DFT results

cubic LiCl(100)/bixbyite Lu2O3(100)
functional: r2SCAN+rVV10 with HSE06 band edges
Ev(LiCl) - Ev(Lu2O3): -0.761 eV
Ec(LiCl) - Ec(Lu2O3): 1.42 eV

monoclinic Ga2O3(100)/3R-CuCrO2(1-102)
functional: r2SCAN+rVV10 with HSE06 band edges
Ev(Ga2O3) - Ev(CuCrO2): -2.27 eV
Ec(Ga2O3) - Ec(CuCrO2): -1.37 eV

P63cm YInO3(10-10) on I-42d CuInTe2(001)
functional: r2SCAN+rVV10 with HSE06 band edges
Ev(YInO3) - Ev(CuInTe2): -2.63 eV
Ec(YInO3) - Ec(CuInTe2): 0.112 eV

rhombohedral AgScO2(0001)/orthorhombic Bi2MoO6(100)
functional: r2SCAN+rVV10 with HSE06 band edges
Ev(AgScO2) - Ev(Bi2MoO6): 1.55 eV
Ec(AgScO2) - Ec(Bi2MoO6): 2.03 eV

Imma Zn2SnO4(010) [spinel (110)] on Pm-3m SrZrO3(110)
functional: r2SCAN+rVV10 with HSE06 band edges
Ev(Zn2SnO4) - Ev(SrZrO3): -0.224 eV
Ec(Zn2SnO4) - Ec(SrZrO3): -2.26 eV

Fd-3m ZnGa2O4(110) on F-43m GaAs(110)
functional: r2SCAN+rVV10 with HSE06 band edges
Ev(ZnGa2O4) - Ev(GaAs): -3.28 eV
Ec(ZnGa2O4) - Ec(GaAs): -0.165 eV

orthorhombic SrN6(113)/tetragonal CuGaSe2(101)
functional: r2SCAN+rVV10 with HSE06 band edges
Ev(SrN6) - Ev(CuGaSe2): -2.01 eV
Ec(SrN6) - Ec(CuGaSe2): 1.54 eV

Fm-3m Li2S(111) on Pnma SnSe(100)
functional: r2SCAN+rVV10 with HSE06 band edges
Ev(Li2S) - Ev(SnSe): -1.02 eV
Ec(Li2S) - Ec(SnSe): 2.32 eV